Computed values

lithium tin arsenide LiSn2As2 (R3m) by rev-vdW-DF2 -> formation energy -0.25 eV/atom
YReFe intermetallic (Imma) by r2SCAN meta-GGA -> formation energy -0.06 eV/atom
chromium tin nitride Cr3SnN (P-4m2) by r2SCAN meta-GGA -> formation energy -0.24 eV/atom
niobium aluminum carbide NbAl2C3 (R-3m) by r²SCAN+rVV10 -> formation energy -0.27 eV/atom
PdPt9 intermetallic (P4/m) by r2SCAN meta-GGA -> formation energy -0.01 eV/atom
MgZn4Te4Se (R3m) by HSE06+D3 -> formation energy -0.69 eV/atom
Mn4Ni3Cu8Au intermetallic (P4/mmm) by r2SCAN meta-GGA -> formation energy -0.08 eV/atom
Sc16RhGa6Al9 (Fm-3m) by r2SCAN meta-GGA -> formation energy -0.55 eV/atom
yttrium copper hafnium oxide Y2CuHfO6 (P21/c) by r2SCAN meta-GGA -> formation energy -3.23 eV/atom
barium tin niobium nitride BaSnNbN3 (Pna21) by r²SCAN+rVV10 -> formation energy -0.95 eV/atom
vanadium nickel silicide VNiSi2 (Pnma) by r2SCAN meta-GGA -> formation energy -0.47 eV/atom
SbB2O3F3 (Cm) by r²SCAN+rVV10 -> formation energy -2.50 eV/atom
hafnium manganese zinc carbide Hf2Mn4Zn3C3 (C2/m) by r2SCAN meta-GGA -> formation energy -0.34 eV/atom
sodium cadmium vanadium sulfide Na3Cd4VS8 (P-4) by r2SCAN meta-GGA -> formation energy -0.94 eV/atom
orthorhombic LaTiO3 (Pnma) by r²SCAN+U -> formation energy -3.58 eV/atom
silver indium aluminum telluride Ag2InAlTe4 (I-4) by r²SCAN+rVV10 -> formation energy -0.36 eV/atom
Fe3O3(OH)3·H2O (P1) by r²SCAN+U+rVV10 -> formation energy -1.39 eV/atom
scandium rhodium oxide ScRh3O6 (C2/m) by r2SCAN meta-GGA -> formation energy -1.55 eV/atom
Cd2AsSe4F (P-3m1) by r²SCAN+rVV10 -> formation energy -0.48 eV/atom
KLiMn5Cu2As5 (P4/nmm) by r2SCAN meta-GGA -> formation energy -0.46 eV/atom